1. gaseous MgCp(SiMe3)⁻, doublet, anion of: (cyclopentadienyl)(trimethylsilyl)magnesium: ωB97X-D3(BJ) (remark: the ion is at best metastable) shortest Mg-C distance (center to ligand) 2.438 Å, longest Mg-C distance (center to ligand) 2.533 Å, Mg-Si distance 2.623 Å, Cp-Mg-Si angle 116 degrees